Simulation summary

Al4Co7IrTa4 (Immm) (close pair) was studied in DFT (PBEsol) (remark: doubtful), where its E_int of the pair (< 0 for attraction) equals -0.008 eV. The neutral Se vacancy (site 4 of 5) in MgSe5Te2Zn6 (R3m) (42-atom cell, from the pure elements) was studied in DFT (LDA) (remark: doubtful: it includes the strain energy of another functional's geometry), where its ΔEf equals 3.76 eV. A (100)-oriented surface of Cl4Cs2F2Ge (I4/mmm) (14.0 Å film) was studied in DFT (PBEsol), where its conduction band minimum below the vacuum level equals 3.72 eV. Sc substituting for Ba in BaY2O4 (Cmcm) (1 in 4) was studied in DFT (r2SCAN), where its a-axis lattice constant equals 3.401 angstrom, its b-axis lattice constant equals 11.12 angstrom, its unit-cell parameter c equals 11.21 angstrom, its doped-site bond distance d_avg, averaged over the 6 nearest neighbours equals 2.399 angstrom and its change in cell volume per atom equals -4.162 %.